First-principles data

Ga4AlN5 (space group I-4) by PET-OMAD-S (machine-learned potential) => VRH shear modulus G 102.5 GPa, Young's modulus E in the Hill approximation 259.1 GPa, elastic stiffness c11 294.9 GPa, elastic stiffness c12 111.3 GPa, elastic stiffness c13 141.5 GPa, elastic stiffness c33 265.3 GPa
CuCaCN (space group P4/nmm) by LDA (remark: doubtful: it includes the strain energy of another functional's geometry) => formation energy per atom -0.4 eV per atom
SnCu6Sb (space group Fm-3m), lattice parameters set to Rh6SnSb values by HSE06 => electronic DOS in a window of about ±0.2 eV centered on the Fermi energy 0.319 states/eV per atom
InB3N4 (space group P-43m), at 12 GPa by r²SCAN => computed band gap 3.9 eV
Sn4PbSi3 (space group R3m) by BEEF-vdW => electronic DOS in a window of about ±0.2 eV centered on the Fermi energy 0.141 states/eV per atom
IrTa2 (space group I4/mmm) by HSE06 (remark: without LO-TO splitting) => highest Γ-point phonon frequency 185 cm-1
Ge4SF6 (space group R3), P = 1.5 GPa by r2SCAN+D3(BJ) => computed band gap 3.2 eV
wurtzite ZnS (space group P63mc), P = 6 GPa by DD-r2SCANH => computed Eg^dir 4.236 eV; vs experiment: ZnS (2H, P63mc) at ambient pressure: band gap = 3.91 eV (2 K, gap at Gamma)
Nb4InB2P (space group P-6m2) by r²SCAN => electronic DOS in a window of about ±0.2 eV centered on the Fermi energy 0.230 states/eV per atom
ZrTi3S8 (space group R-3m) by rVV10 => formation energy per atom -1.5 eV per atom
MgBaAsBr (space group P4/nmm) by HSE06 => computed Eg^dir 2.002 eV
InCuTi2 (space group P4/mmm) by r2SCAN+SOC => magnetic moment 0.6 μB per atom